Simulation summary

| Crystal | Space group | System | Functional | Remark | Result |
|---|---|---|---|---|---|
| interstitial N2 molecule in InGaZnO4 (amorphous) | - | 0 charge state, N2 molecule, neither N coordinated to a metal cation | DFT (r2SCAN) | a learned potential made the glass | distance between the two bonded nitrogen atoms 1.094 Å; highest harmonic wavenumber of the defect with the host atoms frozen 2393 cm^-1; average net Bader charge on that N -0.04 e |
| alpha-quartz SiO2 | P3221 | Zn on Si's site, charge -1, spin 1/2, about C2 symmetry, nucleus: O with 2 Si at 1.60 to 1.62 Å, 2.59 Å from the atom with the most spin, mean of 2 alike | hybrid DFT (HSE06) | - | l = 1 component of the spin population in the atom's PAW sphere 0.009 electrons |
| Si | - | As_i defect, q = +1 | HSE06 (partly with r²SCAN force constants) + T-matrix | not checked against measurements; from a small supercell, whose images affect the defect strongly | frequency of resonant phonon scattering 2.3 THz |